First-principles data

With one-shot HSE06 on r2SCAN+rVV10 orbitals and geometries, we obtain for a polar o-phase (Pca21) ZrO2 (110) film with 8 layers of metal ions and vacuum on both sides (polar axis along c, in-plane lattice parameters relaxed, areas refer to the as-cut cell, clean surfaces) (remark: this method missed its lab check; the k-mesh can miss a band edge) an ionization energy from the bulk VBM averaged over both surfaces of 6.92 eV.

Calculations on a slab model of the antipolar orthorhombic Pbca HfO2 (010) surface (free-standing, 6 cation layers) (ε∥ = +1.5% (biaxial), both faces clean, (hkl) in the 10.0 × 5.2 × 5.0 Å setting) with one-shot HSE06 on r2SCAN+rVV10 orbitals and geometries (remark: not checked against measurements; the k-mesh can miss a band edge) yield a VBM depth below the mean vacuum level of the two faces of 9.13 eV, a mean electron affinity of the two faces of 3.35 eV and a calculated Eg (counting any surface states) of 5.8 eV.